Calculated properties

Task: estimate the r2SCAN meta-GGA result for the Σ3 (110) twist grain boundary in fcc Au (remark: not checked against measurements).
Answer: work of separation to the crystal's plain, relaxed faces 1.91 J/m² and work of cleaving the perfect crystal on the boundary's planes 2.20 J/m²